PET-OMat-S (machine-learned potential) run on barium titanium oxide (Cmm2, #35), neutral vacant Ba site (Vac_Ba), under +2.4% of biaxial strain in the (110) plane, 30-atom cell, from the pure elements finished: formation energy = 8.1 eV